H abstraction from (CH₃)₃CNH₂* to give (CH₃)₃CNH* and H* on Mo(110) bearing 1.7 PhEt per nm², 1.75 nm² cell, PhEt: ethylbenzene
functional: optB88-vdW//rev-vdW-DF2
remark: the same calculation in rev-vdW-DF2 missed its lab check on clean surfaces' barriers; the barrier may be too high, as the path starts above the reactants' lowest state; the layer rearranges into a higher form than its reference, and a lower one may exist; the search may have missed a lower arrangement of the layer
activation energy from the adsorbed reactant: 1.03 eV

reaction CH3OH* → CH3* + OH* on Ru(0001) precovered with 1.3 hfac per nm², 1.59 nm² cell, hfac: hexafluoroacetylacetonate
functional: optB88-vdW//rev-vdW-DF2
remark: the same calculation in rev-vdW-DF2 missed its lab check on clean surfaces' barriers; the barrier may be too high, as the path starts above the reactants' lowest state
activation energy from the adsorbed reactant: 2.03 eV
reverse activation barrier from the separately adsorbed products: 2.65 eV
apparent activation energy relative to the gas-phase reactant: 0.79 eV

elementary step *SiHCl → *SiH + *Cl on the Ni/Si-terminated (010) facet of NiSi in the cell setting with b < a < c
functional: r²SCAN+rVV10//rev-vdW-DF2
remark: the same calculation in rev-vdW-DF2 missed its lab check; the saddle is mainly another motion than the bond's breaking
activation energy from the adsorbed reactant: 0.57 eV

reaction RhCp(CO)2* → Rh(CO)2* + (Cp)* on Rh(211) precovered with 7.9 O per nm², 1.78 nm² cell
functional: RPBE//rev-vdW-DF2
remark: the layer rearranges into a higher form than its reference, and a lower one may exist; an adsorbate's ring lies on the surface, and has nearly left its metal; the reactant is unbound in this method, so this means little
activation energy from the adsorbed reactant: 0.70 eV